Computed values

At the HSE06 level, Si on Al's site next to Ti on Al's site in wurtzite AlN [P63mc] (charge -1, spin 3/2, about C1 symmetry, nucleus: Al with 4 N at 1.89 to 1.96 Å, 2.87 Å from the atom with the most spin) shows a quadrupole coupling constant C_Q(²⁷Al) of -4.65 MHz, a η of 0.15, a Voronoi spin population of the atom of 0.172 electrons, a l = 0 projected spin population in the atom's PAW sphere of 0.005 electrons, an atomic p spin population ρ_p (PAW sphere) of 0.023 electrons and an integrated d spin density inside the atomic PAW sphere of 0.018 electrons. According to PBEsol on HSE06 geometries, the hafnium–hafnium complex (Hf_Al–Hf_Al) in corundum (aluminum oxide) (charge 0, spin 1, about Ci symmetry, nucleus: Al with 6 O at 1.84 to 2.01 Å, 3.57 Å from the atom with the most spin, mean of 2 alike) (remark: the ground state is unsure) has a quadrupole coupling constant C_Q(²⁷Al) of -4.67 MHz and a Voronoi spin population of the atom of 0.004 electrons.